Simulation summary

| formula | case | functional | remark | E$_{TS}$ − E$_{IS}$, with the adsorbed reactant as initial state [eV] | reverse barrier height, E$_b$,rev, from products at infinite separation on the surface [eV] | transition-state energy relative to the gas-phase reactant [eV] | transition-state energy relative to that on the clean surface, both referenced to the gas phase [eV] |
|---|---|---|---|---|---|---|---|
| reaction SiH2Cl2* → SiH2Cl* + Cl* on Si-terminated PtSi(011) (axes b < a < c) precovered with 3.8 CH2CHCH2 per nm² | 1.58 nm² cell | optB88-vdW//rev-vdW-DF2 | the same calculation in rev-vdW-DF2 missed its lab check on clean surfaces' barriers; the barrier may be too high, as the path starts above the reactants' lowest state; the layer rearranges into a higher form than its reference, and a lower one may exist | 1.10 | 1.95 | 0.52 | 0.46 |